Simulation summary

Ti8Ta18Mn in Im-3m / r2SCAN / net spin moment 0.00 μB per atom
BaFe2S4 in I422, (100) surface / r2SCAN / ionisation energy 5.63 eV
NiTe in P4/nmm / r2SCAN with spin-orbit coupling, self-consistent / magnetic anisotropy energy density K calculated self-consistently with r²SCAN -0.13 MJ/m³ / magnetocrystalline anisotropy energy (MAE) per magnetic atom from self-consistent r²SCAN calculations -0.035 meV
Zr2RuO6 in I4/mmm / r2SCAN / theoretical bandgap 1.25 eV
Co2TiIn in P4/mmm, (111) surface / r2SCAN / surface energy γ 1.98 J m⁻²
V6WO12 in R-3 / r2SCAN / density 5.91 g/cc / decomposition energy (negative if stable) 56 meV atom⁻¹ / cohesive energy Ec 6.23 eV/atom
Ti4RuGe in I422 / r2SCAN / net spin moment 0.00 μB per atom
InTiWN2 in C2/m / r2SCAN / E_f -0.92 eV/atom
La3MoAs5 in P4bm / r2SCAN+rVV10 / volume per atom 25.0 A^3/atom
Fe2CuBe2Al in P4/mmm, (103) surface / r2SCAN / WF 4.93 eV
Pd2Te in Pnma, (010) surface / r2SCAN / WF 4.67 eV
Ti3Nb2Mn5 in P4/nmm / r2SCAN / volume per atom 13.7 A^3/atom